DFT results

Task: estimate the LAK result for HfVO4 (P-421m) (2 + 2 superlattice).
Answer: density of states N(E) averaged over approximately EF ± 0.4 eV 0.338 states/eV per atom, spin polarisation in the vicinity of the Fermi level 100 % and max. atomic spin moment ms 1.074 Bohr magnetons

Q: What does DFT-PBEsol give for Al4NiRhRuCu (Pmm2) (SL with (m, n) = (1, 1))?
A: The density of states N(E) averaged over approximately EF ± 0.4 eV is 0.426 states/eV per atom.

Task: estimate the DFT-PBE result for HfTaCN (R3m).
Answer: density of states N(E) averaged over approximately EF ± 0.4 eV 0.299 states/eV per atom

Task: estimate the WC result for CsCl-type AuMg.
Answer: density of states N(E) averaged over approximately EF ± 0.4 eV 0.274 states/eV per atom